DFT results

When ZnCdBe$_{2}$Se$_{4}$ [Amm2] is calculated with DFT-r2SCAN, the heat of formation is -0.80 eV per atom.
We ran r²SCAN+D3(BJ) on RhAgF$_{4}$ [Cmmm] and found that its heat of formation is -1.54 eV per atom.
We ran DFT-PBEsol on Mg4TeSe3 [Pm-3m] and found that its heat of formation is -1.11 eV per atom.
When PdHfSi [Pnma] is calculated with MS1 (remark: doubtful: it includes the strain energy of another functional's geometry), the heat of formation is -0.95 eV per atom.
We ran PET-MAD-S 1.6 (machine-learned potential) on Al$_{2}$Zr$_{6}$P [P$\bar{6}$2m] and found that its heat of formation is -0.66 eV per atom.
When Zr4AlSn [I422] is calculated with PET-OMat-S (machine-learned potential), the heat of formation is -0.40 eV per atom.
When AuZrBr$_{6}$ [P$\bar{1}$] is calculated with HSE06+D3(BJ), the heat of formation is -1.10 eV per atom.
When Ti$_{2}$WS$_{5}$Te [P3m1] is calculated with DFT-PBEsol (remark: doubtful: it includes the strain energy of another functional's geometry), the heat of formation is -1.03 eV per atom.
We ran DFT-PBEsol on CaMgO2 [P4/nmm] and found that its heat of formation is -2.65 eV per atom.
When GaInZn$_{2}$ [P4/mmm] is calculated with DFT-HSE06, the heat of formation is 0.09 eV per atom.
We ran DFT-HSE06 on W$_{5}$ZrN$_{6}$ [P$\bar{3}$m1] (remark: doubtful: it includes the strain energy of another functional's geometry) and found that its heat of formation is -0.01 eV per atom.
We ran mBEEF on Ag$_{5}$Cd [P4/mmm] and found that its heat of formation is -0.02 eV per atom.
We ran SevenNet-l3i5 (machine-learned potential) on AlGa$_{2}$InSb$_{4}$ [P$\bar{4}$2m] and found that its heat of formation is -0.14 eV per atom.
When La$_{4}$Ca$_{2}$Ge$_{2}$ON [I4/mmm] is calculated with DFT-HSE06, the heat of formation is -1.23 eV per atom.
When LiCaP [P4/nmm] is calculated with DFT-r2SCAN, the heat of formation is -1.19 eV per atom.
We ran DFT-PBEsol on YNiC2 [Amm2] and found that its heat of formation is -0.41 eV per atom.
When Cd$_{2}$MgBeTe$_{2}$Se$_{2}$ [Cmm2] is calculated with r²SCAN+D3(BJ), the heat of formation is -0.74 eV per atom.
We ran vdW-DF2 on Cs2KPdCl5F [Cm] and found that its heat of formation is -1.79 eV per atom.
We ran DFT-HSE06 on GaZrCa [P4/nmm] and found that its heat of formation is -0.32 eV per atom.
We ran TM on CuIr$_{2}$Ti [I4/mmm] (remark: doubtful: it includes the strain energy of another functional's geometry) and found that its heat of formation is -0.44 eV per atom.
We ran DFT-r2SCAN on CdLiKS$_{2}$ [P3m1] and found that its heat of formation is -1.24 eV per atom.
When Ti$_{2}$Y$_{2}$GeSi [P4mm] is calculated with PET-OMat-S (machine-learned potential), the heat of formation is -0.70 eV per atom.
When AIS [P3m1] is calculated with RPA@r²SCAN, the heat of formation is -0.59 eV per atom.
When Pd$_{3}$PtSr$_{2}$ [R$\bar{3}$m] is calculated with MACE-MPA-0 (machine-learned potential), the heat of formation is -0.71 eV per atom.
When Rh$_{9}$V$_{2}$Ti [P$\bar{3}$m1] is calculated with GAM, the heat of formation is -0.41 eV per atom.
We ran DFT (LDA) on Ta$_{2}$SnS$_{4}$Se$_{2}$ [C2/m] (remark: doubtful: it includes the strain energy of another functional's geometry) and found that its heat of formation is -0.82 eV per atom.
When lutetium(III) selenide [C2/m] is calculated with DFT-HSE06 (remark: doubtful: it includes the strain energy of another functional's geometry), the heat of formation is -2.07 eV per atom.
When Ti5In [P-62m] is calculated with SevenNet-l3i5 (machine-learned potential), the heat of formation is -0.08 eV per atom.
When Al$_{2}$ZnGeN$_{4}$ [I$\bar{4}$2m] is calculated with PET-OMat-S (machine-learned potential), the heat of formation is -0.85 eV per atom.
We ran AM05 on Ga$_{2}$AlPt$_{9}$ [P$\bar{3}$m1] and found that its heat of formation is -0.54 eV per atom.
We ran DFT-r2SCAN on Cr$_{2}$V [C2/m] and found that its heat of formation is 0.10 eV per atom.
We ran BLYP on Ag2TeO4 [Fddd] (remark: doubtful: it includes the strain energy of another functional's geometry) and found that its heat of formation is -0.40 eV per atom.